Simulation summary

Calculations on Sc2MgSe4 [R3m, #160] with r2SCAN+D3(BJ)-ATM (remark: without LO-TO splitting) yield a highest Γ-point phonon frequency of 327 cm^-1. Calculations on In2SSe2 [R-3m, #166] with optB86b-vdW yield a shear modulus (VRH average) of 19.39 GPa, a Young's modulus (Voigt–Reuss–Hill average) of 49.64 GPa, a second-order elastic constant C11 of 93.81 GPa, a second-order elastic constant C12 of 38.72 GPa, a second-order elastic constant C13 of 18.93 GPa and a second-order elastic constant C33 of 39.02 GPa. With OFR2, we obtain for SrRh2B2 [Fddd, #70] (remark: doubtful: it includes the strain energy of another functional's geometry) a ΔHf of -0.62 eV atom⁻¹. Calculations on PtAg3 [Pm-3m] with PBEsol+SOC yield an average electron speed at the Fermi level of 7.168 10⁵ m/s. Calculations on Ti5VAl2C4 [P-3m1, #164] with DFT-r2SCAN yield a resistivity ρ at 300 K of 21.6 μΩ-cm. With PBEsol+U, we obtain for KLi4CuO2Se [P4/mmm, #123] (remark: doubtful) a reciprocal of the direction-averaged inverse hole effective mass of 0.589 mₑ. Calculations on BaMn2PAs [I4mm, #107] with DFT (LDA) yield an electronic density of states near the Fermi level (within about 0.2 eV) of 0.680 states/eV per atom, a spin polarization ratio near the Fermi energy of -29.70 % and a maximum local spin moment of 1.419 μ_B. Calculations on Ag2Al2Se2TeS [P1, #1] (at a pressure of 6 GPa) with mBEEF yield a volume per atom of 22.8 Å³/atom.